Within HSE, a nickel interstitial defect in boron carbide (No. 8) (remark: a lower state may be missing; less sure for a partly filled d or f shell; a charge may not be stable; the host's gap may be too narrow; this method missed its lab check) is found to have a (+2/+1) level relative to the valence band maximum of 0.11 eV, a (+2/+1) level's depth below the conduction band minimum of 3.69 eV, a (0/-2) level relative to the valence band maximum of 3.68 eV and a (0/-2) level's depth below the conduction band minimum of 0.12 eV.
Within r2SCAN+rVV10 with HSE06 band edges, a molybdenum interstitial defect in gallium antimonide (remark: an unsure finite-size correction; a lower state may be missing; spin-orbit coupling matters here, and is left out; less sure for a partly filled d or f shell) is found to have a (+1/0) level relative to the valence band maximum of 0.39 eV and a (+1/0) level's depth below the conduction band minimum of 0.49 eV.
an extra In atom in organosilicate glass (SiCOH) with one methyl group to three Si (average of the lowest-energy sites of the cells) was studied in HSE06 on r2SCAN geometries (remark: not checked against measurements; the glass is a bond-switching model), where its (+2/+1) level relative to the valence band maximum equals 0.22 eV and its (+1/0) level relative to the valence band maximum equals 5.21 eV.
N on O's site next to interstitial F in alpha-quartz SiO2 (P3221) (in its lowest form at each charge) was studied in r²SCAN (remark: not checked against measurements), where its (+1/0) level relative to the valence band maximum equals 0.91 eV, its d(E<sub>T</sub> − E<sub>V</sub>)/dp, +1/0 level equals 23 meV/GPa and its d[E<sub>C</sub> − ε(+1/0)]/dP equals 70 meV/GPa.
Within HSE, a nitrogen interstitial defect in β-gallium oxide (remark: a lower state may be missing; a charge may not be stable; the host's gap may be too narrow; this method missed its lab check) is found to have a (0/-1) level relative to the valence band maximum of 4.13 eV and a (0/-1) level's depth below the conduction band minimum of 0.09 eV.
A niobium substitutional on germanium in ordered Ge<sub>0.25</sub>Si<sub>0.75</sub> (No. 115) (ordered alloy) was studied in HSE (remark: less sure for a partly filled d or f shell; this method missed its lab check), where its (+1/0) level relative to the valence band maximum equals 0.26 eV, its (+1/0) level's depth below the conduction band minimum equals 0.66 eV, its (0/-1) level relative to the valence band maximum equals 0.52 eV and its (0/-1) level's depth below the conduction band minimum equals 0.41 eV.
A phosphorus substitutional on silicon in beta-silicon nitride (No. 176) (overall spin moment 0 μB when the defect charge is -1, 1 μB when it is -2) was studied in HISS (remark: it has rearranged away from the named sites; one charge is never the lowest (negative U); this method missed its lab check), where its (-1/-2) level relative to the valence band maximum equals 5.85 eV and its (-1/-2) level's depth below the conduction band minimum equals 0.77 eV.
A substitutional niobium dopant in germanium was studied in HSE (remark: an unsure finite-size correction; spin-orbit coupling matters here, and is left out; less sure for a partly filled d or f shell; a charge may not be stable; this method missed its lab check), where its (0/-1) level relative to the valence band maximum equals 0.45 eV, its (0/-1) level's depth below the conduction band minimum equals 0.31 eV, its (-1/-2) level relative to the valence band maximum equals 0.58 eV and its (-1/-2) level's depth below the conduction band minimum equals 0.18 eV.